{"formula": "K3Nb2AsSe11", "sg": "Cc, #9", "xc": "vdW-DF-cx", "formation energy [eV/atom]": -0.73}
{"formula": "Heusler Ni2NbGa", "sg": "Fm-3m, #225", "xc": "r²SCAN-L", "formation energy [eV/atom]": -0.32}